Calculated properties

When rhombohedral Y<sub>8</sub>Ir<sub>13</sub>Cu<sub>3</sub> (R-3m) is calculated with r²SCAN, the enthalpy of formation is -0.77 eV/atom.
When monoclinic lithium metaborate is calculated with r²SCAN, the enthalpy of formation is -2.55 eV/atom. In experiments on it, the formation enthalpy is -246.7 kcal/mol (298 K).
We ran HSE06 on hexagonal Na<sub>3</sub>BSe<sub>3</sub> (P6<sub>3</sub>/m) and found that its enthalpy of formation is -0.87 eV/atom.
We ran r²SCAN+rVV10 on tetragonal ScHf<sub>4</sub>GaSb<sub>2</sub> (I4/mcm) and found that its enthalpy of formation is -0.67 eV/atom.